{"formula": "AlCu2LaMg", "sg": "I-4m2", "case": "(100) surface plane, 4.1 Å film", "xc": "TM", "work function Φ [eV]": 3.08}
{"formula": "Ir2USi2", "sg": "P4/nmm", "case": "(100) surface plane, 6.1 Å film", "xc": "DFT-HSE06", "remark": "not the ground state", "work function Φ [eV]": 4.25}
{"formula": "ordered Sr0.5Ca0.5Si2", "sg": "P-3m1", "case": "(11-20) surface plane, 5.9 Å film", "xc": "BEEF-vdW", "work function Φ [eV]": 3.87}
{"formula": "NiPdCo4", "sg": "Amm2", "case": "(110) surface plane, 4.3 Å film", "xc": "DFT-r2SCAN", "work function Φ [eV]": 4.53}
{"formula": "AlYLaMg", "case": "(110) film, about 8 Å thick, with Ce for the outermost La", "xc": "PBEsol+SOC", "work function Φ [eV]": 3.52}
{"formula": "AlAu2Ca", "sg": "R-3m", "case": "(11-20) surface plane, 8.9 Å film", "xc": "HSEsol", "work function Φ [eV]": 4.06}
{"formula": "NiCr4", "sg": "Fmmm", "case": "(010) surface plane, 7.7 Å film", "xc": "DFT-r2SCAN", "work function Φ [eV]": 4.87}
{"formula": "ZrS", "sg": "P4/nmm", "case": "(100) surface plane, 5.4 Å film", "xc": "DFT (LDA)", "remark": "doubtful: the cell's symmetry or starting geometry may have kept it from a lower structure", "work function Φ [eV]": 3.44}
{"formula": "Fe", "sg": "P6/mmm", "case": "(11-20) surface plane, 5.7 Å film", "xc": "MGGAC", "remark": "doubtful", "work function Φ [eV]": 5.15, "lab value": "Fe (Im-3m): work function 4.81 eV"}
{"formula": "GaScMg", "sg": "Pnma", "case": "(001) surface plane, 8.3 Å film", "xc": "DFT-PBEsol", "work function Φ [eV]": 3.96}
{"formula": "Ta6Nb", "case": "(100) film, about 10 Å thick ({210} on the underlying cubic axes), with Zr for the outermost Ta", "xc": "DFT-HSE06", "work function Φ [eV]": 3.61}
{"formula": "Pt3Te2", "sg": "R32", "case": "(0001) surface plane, 10.6 Å film", "xc": "DFT-r2SCAN", "work function Φ [eV]": 5.20}